When NiAlAs (#216) (on the lattice of NiAlP) is calculated with PBEsol, the lowest Γ-point phonon frequency excluding acoustic modes (imaginary reported as negative) is 254.6 cm-1.
We ran r2SCAN on CdIn₂GeO₆ (#146) and found that its average volume per atom is 12 Å3/atom.
When NbRh₄Al₅ (#123) is calculated with HSE06, the density of states N(E) averaged over approximately EF ± 0.2 eV is 0.227 states/eV per atom, the Hill-averaged shear modulus GH is 109.6 GPa, the Hill-averaged Young's modulus is 278.1 GPa, the elastic stiffness c11 is 363.3 GPa, the elastic stiffness c12 is 114.0 GPa and the elastic stiffness c13 is 140.9 GPa.
We ran PBEsol on BaSnF₄ (#38) and found that its static dielectric constant ε0 is 11.
We ran PET-OMat-S (machine-learned potential) on ZnVO₃ (#63) and found that its incompressibility is 118 GPa.
When Y2RuAgC (P4/mmm) is calculated with optB88-vdW, the density of states N(E) averaged over approximately EF ± 0.2 eV is 0.464 states/eV per atom.
We ran HSE06 on MgZr₂Rh (#99) (+1.5% uniaxial strain along [110]) and found that its theoretical Eg is 0.0 eV.
We ran RS-DDH+SOC on YGaF₆ (#148) (on the lattice of InGaF6) and found that its theoretical direct gap Eg,dir is 12.40 eV.
We ran PBEsol on TiPd₂ (#139) (-2% uniaxial strain along [001]) and found that its average volume per atom is 15 Å3/atom.
When MgScGa₂ (#123) is calculated with LDA (remark: doubtful), the mean carrier speed at the Fermi energy is 7.696 10⁵ m/s.
When Ca₂PbSe₃ (#164) is calculated with PET-OMAD-S (machine-learned potential), the formation energy per atom is -1.5 eV/atom.
When Ti₄CoPd (#65) is calculated with HSE06, the density of states N(E) averaged over approximately EF ± 0.2 eV is 0.478 states/eV per atom, the Hill-averaged shear modulus GH is 69.63 GPa, the Hill-averaged Young's modulus is 182.7 GPa, the Poisson's ratio from the Hill-averaged bulk and shear moduli is 0.312, the aggregate compressional wave velocity VP is 6.215 km/s and the transverse wave speed cT in a polycrystalline solid is 3.249 km/s.